DFT results

YGe₂SbTe₅ [No. 156], uniaxially strained by +2.4% along [0001] by HSE06@PBE -> theoretical E_g^dir 0.924 eV
K₃NaLi₄S₄ [No. 215], at the lattice parameters of NaAg₃Li₄S₄ by HSE06 -> theoretical E_g^dir 4.843 eV
CdZnW₂O₈ [No. 3], (100) plane strained biaxially by +3% by HSE06 -> theoretical E_g^dir 4.305 eV
GeSiO₄ [No. 13], (001) plane strained biaxially by -1% by PBE+D3(BJ) -> theoretical E_g^dir 2.888 eV